Relaxed structures from a DFT study of F2 adsorbed on bare AlN(10-10)

They can include metastable forms and reference structures, such as a clean host or a free molecule. Learned potentials proposed many of the starting structures, and made any amorphous part.

A slab (48 Al, 2 F and 48 N atoms), relaxed in r2SCAN+rVV10 with the first 48 atoms held:
98
Lattice="10.556 0 0 -4.6852 8.7729 0 0 0 26" pbc="T T F"
N 8.3 0.931 5.001
N 0.482 2.393 5
N 3.22 3.856 5
N 5.958 5.318 5
N -1.861 6.78 5
N 0.877 8.242 5
Al 1.306 0.851 5.201
Al 4.044 2.313 5.201
Al 6.782 3.775 5.202
Al -1.037 5.237 5.201
Al 1.701 6.699 5.201
Al 4.439 8.161 5.201
Al 6.656 0.716 5.763
N 3.024 0.928 5.84
Al -1.162 2.178 5.763
N 5.762 2.39 5.841
Al 1.576 3.64 5.763
N -2.057 3.853 5.841
Al 4.313 5.102 5.763
N 0.681 5.315 5.84
Al -3.505 6.564 5.763
N 3.419 6.777 5.84
Al -0.767 8.026 5.763
N -4.399 8.239 5.84
N 6.92 0.221 7.64
N -0.898 1.683 7.64
N 1.84 3.146 7.64
N 4.577 4.608 7.64
N -3.241 6.07 7.64
N -0.503 7.532 7.64
Al -0.009 0.019 7.68
Al 2.728 1.482 7.68
Al 5.466 2.944 7.681
Al -2.352 4.406 7.681
Al 0.386 5.868 7.68
Al 3.123 7.33 7.68
Al 5.277 0.003 8.512
N 1.644 0.218 8.535
Al 8.015 1.465 8.512
N 4.381 1.681 8.535
Al 0.197 2.927 8.512
N 7.119 3.143 8.536
Al 2.934 4.389 8.512
N -0.699 4.605 8.535
Al 5.673 5.851 8.512
N 2.038 6.067 8.535
Al -2.146 7.314 8.512
N 4.777 7.529 8.535
Al 1.355 0.738 10.332
N 8.296 0.966 10.328
Al 4.116 2.212 10.322
N 0.464 2.413 10.325
Al 6.839 3.654 10.344
N 3.185 3.877 10.338
Al -0.974 5.133 10.325
N 5.946 5.328 10.329
Al 1.766 6.587 10.345
N -1.86 6.797 10.307
Al 4.484 8.05 10.335
N 0.88 8.263 10.339
Al 6.666 0.749 11.235
N 3.024 0.949 11.155
Al -1.181 2.236 11.21
N 5.75 2.405 11.206
Al 1.529 3.647 11.235
N -2.058 3.904 11.226
Al 4.282 5.145 11.189
N 0.652 5.334 11.236
Al -3.503 6.594 11.18
N 3.393 6.814 11.232
Al -0.786 8.055 11.18
N 6.146 8.233 11.165
N 9.679 1.53 12.929
Al 2.884 1.435 12.959
Al 8.134 4.42 13.012
N 4.549 4.555 13.007
Al 0.416 5.944 13.01
N -3.2 6.126 13.009
N -0.542 7.554 13.017
Al 5.809 8.592 12.993
N 6.974 0.233 13.107
Al 5.474 2.907 13.064
N 1.863 3.081 13.065
Al 3.144 7.299 13.139
Al 5.246 0.093 13.696
Al 2.841 4.496 13.67
F -0.775 4.771 13.661
Al 5.656 5.861 13.681
N 1.581 0.366 13.761
N 7.086 3.225 13.812
N 4.428 1.642 13.855
Al 7.965 1.661 13.897
N 1.996 6.039 13.86
N 4.805 7.381 13.858
Al -2.229 7.492 13.944
Al 0.681 2.003 13.998
N -0.963 1.887 14.625
F -1.919 6.969 15.497

A slab (48 Al, 2 F and 48 N atoms), relaxed in r2SCAN+rVV10 with the first 48 atoms held:
98
Lattice="10.556 0 0 -4.6852 8.7729 0 0 0 26" pbc="T T F"
N 8.3 0.931 5.001
N 0.482 2.393 5
N 3.22 3.856 5
N 5.958 5.318 5
N -1.861 6.78 5
N 0.877 8.242 5
Al 1.306 0.851 5.201
Al 4.044 2.313 5.201
Al 6.782 3.775 5.202
Al -1.037 5.237 5.201
Al 1.701 6.699 5.201
Al 4.439 8.161 5.201
Al 6.656 0.716 5.763
N 3.024 0.928 5.84
Al -1.162 2.178 5.763
N 5.762 2.39 5.841
Al 1.576 3.64 5.763
N -2.057 3.853 5.841
Al 4.313 5.102 5.763
N 0.681 5.315 5.84
Al -3.505 6.564 5.763
N 3.419 6.777 5.84
Al -0.767 8.026 5.763
N -4.399 8.239 5.84
N 6.92 0.221 7.64
N -0.898 1.683 7.64
N 1.84 3.146 7.64
N 4.577 4.608 7.64
N -3.241 6.07 7.64
N -0.503 7.532 7.64
Al -0.009 0.019 7.68
Al 2.728 1.482 7.68
Al 5.466 2.944 7.681
Al -2.352 4.406 7.681
Al 0.386 5.868 7.68
Al 3.123 7.33 7.68
Al 5.277 0.003 8.512
N 1.644 0.218 8.535
Al 8.015 1.465 8.512
N 4.381 1.681 8.535
Al 0.197 2.927 8.512
N 7.119 3.143 8.536
Al 2.934 4.389 8.512
N -0.699 4.605 8.535
Al 5.673 5.851 8.512
N 2.038 6.067 8.535
Al -2.146 7.314 8.512
N 4.777 7.529 8.535
Al 1.363 0.728 10.34
N 8.264 0.943 10.343
Al 4.119 2.202 10.341
N 0.458 2.405 10.324
N 3.227 3.885 10.32
Al -0.981 5.135 10.33
N 5.971 5.349 10.35
Al 1.765 6.59 10.337
N -1.877 6.795 10.302
N 0.869 8.256 10.304
Al 6.841 3.658 10.351
Al 4.492 8.041 10.351
Al 1.57 3.663 11.146
Al 6.6 0.722 11.238
N 3.007 0.964 11.178
Al 9.358 2.2 11.175
N 5.757 2.414 11.224
N -2.055 3.891 11.243
Al 4.31 5.15 11.193
N 0.668 5.309 11.196
Al -3.486 6.619 11.234
N 3.394 6.805 11.235
Al -0.793 8.069 11.15
N 6.14 8.256 11.213
N -0.503 7.486 12.869
Al 2.772 1.456 13.038
N 9.625 1.628 13.008
N 1.875 3.136 12.971
N 4.622 4.594 13.028
Al 0.452 5.904 12.987
N 6.844 0.168 13.112
Al 5.478 2.885 13.103
Al 8.143 4.383 13.06
N -3.156 6.112 13.136
Al 3.119 7.303 13.131
Al 5.876 8.725 13.073
Al 2.902 4.496 13.65
Al 7.905 1.547 13.678
Al 0.245 2.825 13.659
Al 5.643 5.98 13.695
N 1.617 0.287 13.822
N 4.375 1.666 13.839
N -0.634 4.502 13.793
Al 5.067 0.015 13.884
N 7.135 3.124 13.873
N 2.036 6.016 13.862
Al -2.067 7.55 13.908
N 4.779 7.505 13.866
F -0.866 4.956 15.182
F -0.791 7.947 15.236

A slab (48 Al and 48 N atoms), relaxed in r2SCAN+rVV10 with the first 48 atoms held:
96
Lattice="10.556 0 0 -4.6852 8.7729 0 0 0 26" pbc="T T F"
N 8.3 0.931 5.001
N 0.482 2.393 5
N 3.22 3.856 5
N 5.958 5.318 5
N -1.861 6.78 5
N 0.877 8.242 5
Al 1.306 0.851 5.201
Al 4.044 2.313 5.201
Al 6.782 3.775 5.202
Al -1.037 5.237 5.201
Al 1.701 6.699 5.201
Al 4.439 8.161 5.201
Al 6.656 0.716 5.763
N 3.024 0.928 5.84
Al -1.162 2.178 5.763
N 5.762 2.39 5.841
Al 1.576 3.64 5.763
N -2.057 3.853 5.841
Al 4.313 5.102 5.763
N 0.681 5.315 5.84
Al -3.505 6.564 5.763
N 3.419 6.777 5.84
Al -0.767 8.026 5.763
N -4.399 8.239 5.84
N 6.92 0.221 7.64
N -0.898 1.683 7.64
N 1.84 3.146 7.64
N 4.577 4.608 7.64
N -3.241 6.07 7.64
N -0.503 7.532 7.64
Al -0.009 0.019 7.68
Al 2.728 1.482 7.68
Al 5.466 2.944 7.681
Al -2.352 4.406 7.681
Al 0.386 5.868 7.68
Al 3.123 7.33 7.68
Al 5.277 0.003 8.512
N 1.644 0.218 8.535
Al 8.015 1.465 8.512
N 4.381 1.681 8.535
Al 0.197 2.927 8.512
N 7.119 3.143 8.536
Al 2.934 4.389 8.512
N -0.699 4.605 8.535
Al 5.673 5.851 8.512
N 2.038 6.067 8.535
Al -2.146 7.314 8.512
N 4.777 7.529 8.535
Al 1.356 0.735 10.335
N 8.301 0.965 10.326
Al 4.119 2.214 10.323
N 0.466 2.405 10.326
N 3.184 3.872 10.334
Al -0.97 5.126 10.332
N 5.936 5.323 10.326
N -1.862 6.802 10.315
Al 4.483 8.049 10.336
N 0.89 8.267 10.337
Al 6.847 3.655 10.354
Al 1.76 6.578 10.357
Al 6.674 0.756 11.226
N 3.028 0.947 11.17
Al -1.187 2.251 11.198
N 5.753 2.406 11.212
Al 1.521 3.659 11.219
N -2.06 3.904 11.213
Al 4.272 5.142 11.183
N 0.654 5.332 11.227
Al 7.036 6.581 11.156
N 3.391 6.814 11.236
Al -0.764 8.058 11.159
N 6.146 8.231 11.181
N 9.681 1.525 12.922
Al 2.91 1.47 12.971
N 4.528 4.548 12.999
N -3.225 6.135 13.008
N -0.531 7.571 13.024
Al 5.766 8.587 13.013
N 6.99 0.251 13.097
Al 5.511 2.933 13.066
N 1.875 3.08 13.054
Al -2.196 4.471 13.091
Al 0.244 5.766 13.098
Al 3.104 7.285 13.139
Al -2.253 7.543 13.636
Al 5.271 0.106 13.676
Al 2.814 4.521 13.663
Al 5.637 5.839 13.662
N 1.584 0.37 13.785
N 7.133 3.294 13.8
N 4.459 1.657 13.869
Al 7.958 1.7 13.888
N 1.923 6.038 13.852
N 4.777 7.356 13.869
Al 0.648 2.056 13.959
N 9.592 1.796 14.639
